Simulation summary

When Sr2In3Ge [#8] is calculated with DFT (r2SCAN), the states at the Fermi level per eV per atom of its element (Sr 4d) is 0.37, the states at the Fermi level per eV per atom of its element (In 5s) is 0.060, the states at the Fermi level per eV per atom of its element (In 5p) is 0.26, the states at the Fermi level per eV per atom of its element (Ge 4s) is 0.072 and the states at the Fermi level per eV per atom of its element (Ge 4p) is 0.28.